Compound & Case & Theory & Remark & Result \\
\hline
clean anatase (101) face of TiO$_2$ & reaction MeOH → OMe* + H* (dissociative adsorption), cell area 1.16 nm² & r2SCAN+rVV10 & - & H-O distance at the transition state (a bond that the reaction forms) 1.17 Å; O-Ti distance at the transition state (a bond that the reaction forms) 2.00 Å; H-O distance at the transition state (a bond that the reaction breaks) 1.33 Å; lower bound on the transition state's imaginary frequency 964 cm-1 \\
(101) surface of α-cristobalite SiO$_2$ with 4.9 Q³ silanols per nm² & reaction La-O-H* + Ti(OMe)4 → La-O-Ti(OMe)3* + MeOH (next cycle's ligand exchange; following O-H* + LaCp3 → O-La(C5H5)2* + CpH and then O-La(C5H5)2* + H2O → O-La(C5H5)(OH)* + CpH and then O-La(C5H5)(OH)* + H2O → O-La(OH)2* + CpH; the grafted La is bonded to two O and two OH of the surface), cell area 1.63 nm² & r2SCAN+rVV10 & the starting surface has a lower form & H-O distance at the transition state (a bond that the reaction forms) 1.20 Å; Ti-O distance at the transition state (a bond that the reaction forms) 1.87 Å; O-H distance at the transition state (a bond that the reaction breaks) 1.22 Å; Ti-O distance at the transition state (a bond that the reaction breaks) 2.18 Å; lower bound on the transition state's imaginary frequency 913 cm-1 \\